Calculated properties

CoFeGa2Hf2Ir2 (P-4m2); DFT (r2SCAN) (remark: doubtful); ΔEf -0.62 eV/atom